Calculated properties

Zr single atom on suspended monolayer h-BN with a single V_N defect by RPBE on r2SCAN+rVV10 geometries (remark: the same calculation in r2SCAN+rVV10 missed its lab check) -> transition-state energy for penetration relative to the free atom -0.31 eV, energy relative to an adatom on the pristine sheet at the transition state for passing through 0.15 eV
one Cu atom on free-standing monolayer 1H-MoS2 with one S vacancy in the upper face, at 4% biaxial tension by r2SCAN+rVV10 (remark: this method missed its lab check; the top is a crossing of two electronic states) -> transition-state energy for penetration relative to the free atom -1.14 eV, saddle-point energy for Cu permeation through the sheet, relative to bulk Cu 3.00 eV, energy relative to an adatom on the pristine sheet at the transition state for passing through 1.12 eV
isolated Li atom on defective free-standing ML 1T-HfSe2 (one V_Se, upper Se sublayer) by RPBE on r2SCAN+rVV10 geometries (remark: the same calculation in r2SCAN+rVV10 missed its lab check; may not be converged) -> transition-state energy for penetration relative to the free atom -0.56 eV, energy relative to an adatom on the pristine sheet at the transition state for passing through 1.89 eV
Re (single atom) / free-standing pristine 1L InSe by RPBE on r2SCAN+rVV10 geometries (remark: the same calculation in r2SCAN+rVV10 missed its lab check; may not be converged; a second code binds it more weakly) -> transition-state energy for penetration relative to the free atom 0.01 eV